{"formula": "bare TiN(100)", "case": "reaction RuCpEt(CO)2 → Ru(C5H5)(CO)2* + Et* (RuCpEt(CO)2 = dicarbonyl(cyclopentadienyl)(ethyl)ruthenium), 1.16 nm² cell", "xc": "RPBE//r2SCAN+rVV10", "remark": "r2SCAN+rVV10 missed its lab check on barriers; a structure isn't fully relaxed", "energy barrier with respect to the adsorbed state [eV]": 0.87, "transition-state level, with the zero of energy at the separated reactants [eV]": 1.34}
{"formula": "a-SiO2 slab with 4.1 surface OH per nm²", "case": "reaction [C4H12NSi]* + RuCpEt(CO)2 → [C4H12NSi]Ru(C5H5)Et(CO)* + CO (RuCpEt(CO)2 = dicarbonyl(cyclopentadienyl)(ethyl)ruthenium) at a full inhibitor layer of bis(dimethylamino)dimethylsilane (bound by SiMe2(NMe2)2 + H* → SiC4H12N* + C2H7N; 2.1 per nm²), 1.45 nm² cell, gas at 10 Pa", "xc": "transition-state theory on HSE06-D3(BJ)//r2SCAN+rVV10", "remark": "not checked against measurements; from a constrained structure, not a true saddle; one patch of a glass that a learned potential made; the slab has a lower form; with estimated vibrations", "decadic logarithm of the rate coefficient in s⁻¹ for reaction out of the adsorbed state at 250 °C": -12.9}
{"formula": "bare W(110) surface", "case": "reaction [C6H5O3P]H* + MoCl5 → [C6H5O3P]MoCl4* + HCl at a full inhibitor layer of phenylphosphonic acid (bound by PhPO3H2 → PC6H6O3* + ½ H2; 2.0 per nm²), 1.48 nm² cell", "xc": "r2SCAN+rVV10", "reacting H-Cl distance at the transition state [angstrom]": 1.47, "reacting Mo-O distance at the transition state [angstrom]": 2.22, "reacting O-H distance at the transition state [angstrom]": 1.32, "reacting Mo-Cl distance at the transition state [angstrom]": 2.57}
{"formula": "disordered RuO2 layer on Ru(0001), with 3.8 OH per nm² (a model of ruthenium's native oxide), carrying the product of MoCl5 → MoCl4* + Cl*", "case": "H2 adsorbed, 1.57 nm² cell", "xc": "optB88-vdW//r2SCAN+rVV10", "remark": "not checked against measurements; a structure isn't fully relaxed; its electronic state is in doubt; one patch of a glass that a learned potential made; the precursor's own reaction is doubtful", "energy of molecular adsorption, with negative values meaning bound [eV]": -0.07}